Q: What does rev-vdW-DF2 with HSE06 band edges give for O on the As site in cubic InAl3As4 in P-43m, #215 (ordered alloy, chemical potentials referenced to the elemental phases) (remark: not checked against measurements)?
A: The formation energy with Fermi level in mid gap is -1.87 eV and the most stable charge with Fermi level in mid gap is -1 e.

Q: What does rev-vdW-DF2 with HSE06 band edges give for Bi on the S site in cubic Zn4SeS3 in P-43m, #215 (ordered alloy, chemical potentials referenced to the elemental phases) (remark: not checked against measurements)?
A: The formation energy with Fermi level in mid gap is 3.78 eV and the most stable charge with Fermi level in mid gap is 0.00 e.

Q: What does r2SCAN with HSE06 band edges give for Re on the Mg site in orthorhombic MgZnO2 in Pmc21, #26 (ordered alloy, chemical potentials referenced to the elemental phases) (remark: an unsure finite-size correction; not checked against measurements)?
A: The formation energy with Fermi level in mid gap is 5.08 eV and the most stable charge with Fermi level in mid gap is 3 e.

Task: estimate the rev-vdW-DF2 with HSE06 band edges result for a Pd interstitial defect in orthorhombic SrBi2Ta2O9 in Cmc21, #36 (each chemical potential set to the energy per atom of the pure element) (remark: a lower state may be missing; not checked against measurements).
Answer: formation energy with Fermi level in mid gap 1.48 eV and most stable charge with Fermi level in mid gap 2 e

Q: What does HSE06 hybrid DFT give for an Au interstitial defect in cubic Al4Sb3As in P-43m, #215 (ordered alloy, chemical potentials referenced to the elemental phases) (remark: a lower state may be missing; not checked against measurements)?
A: The formation energy with Fermi level in mid gap is 1.35 eV, the most stable charge with Fermi level in mid gap is 1 e, the formation energy with Fermi level at valence band top (charge +1) is 0.64 eV, the formation energy with Fermi level at valence band top (charge 0) is 1.71 eV and the formation energy with Fermi level at valence band top (charge -1) is 2.83 eV.

Q: What does r2SCAN with HSE06 band edges give for Ag on La's site in cubic La2O3 in Ia-3 (on the 24d site with 6 O neighbours at a mean 2.45 Å, with the pure elements as reservoirs) (remark: not checked against measurements)?
A: The formation energy with Fermi level in mid gap is 8.92 eV and the most stable charge with Fermi level in mid gap is -2 e.

Task: estimate the r2SCAN+rVV10 with HSE06 band edges result for a N interstitial defect in rhombohedral Bi2Te3 in R-3m, #166 (each chemical potential set to the energy per atom of the pure element) (remark: a lower state may be missing; not checked against measurements).
Answer: formation energy with Fermi level in mid gap 2.54 eV and most stable charge with Fermi level in mid gap -1 e

Task: estimate the rev-vdW-DF2 with HSE06 band edges result for Bi on the Cd site in CdTe (each chemical potential set to the energy per atom of the pure element) (remark: not checked against measurements).
Answer: formation energy with Fermi level in mid gap 1.24 eV and most stable charge with Fermi level in mid gap 1 e